DFT results

Within r²SCAN+rVV10, Be2Te7Cl6 (Pnnm) is found to have an elastic constant C44 of 4.1 GPa, an elastic constant C55 of 7.7 GPa and an elastic constant C66 of 8.7 GPa. K₂BaZn₂S₄ (C2/m) was studied in r²SCAN+rVV10, where its nearest-neighbour Zn–S distance equals 2.27 angstrom, its nearest-neighbour Ba–S distance equals 3.09 angstrom and its nearest-neighbour K–S distance equals 3.24 angstrom. Within r²SCAN+SOC, YZn₃As₃ (Pnma) is found to have a valence-band spin splitting of 0.00 meV, a linear spin-splitting coefficient for holes of 0.00 eV Å, a spin splitting of the conduction band of 0.00 meV and a SOC-induced spin-splitting parameter α (conduction band) of 0.00 eV Å. K₂IF (P4/nmm) was studied in r²SCAN+rVV10, where its ΔH_f equals -2.33 eV atom⁻¹.